Calculated properties

At the PBE+D3(BJ) level, a nanosheet of Janus PtSSe (space group No. 156) (4L) (remark: doubtful) shows a work function of 5.6 eV.
According to DFT-PBEsol, the (11-20) surface of CdHgSSe (space group R3m) (8.5 Å film) has a computed band gap of 1.0 eV.
At the DFT (LDA) level, substitutional As on the Si site (next to 3 Co and 6 Ti) in CoSiTi (space group No. 157) (1 in every 9 substituted) (remark: doubtful: it includes the strain energy of another functional's geometry) shows a substitution energy of 0.0 eV.
According to DFT (r2SCAN), the ordered Si1.5Ge0.5C(100) surface (space group No. 5) (15.2 Å thin film) (remark: doubtful: it includes the strain energy of another functional's geometry) has a surface energy of 1.2 J/m2.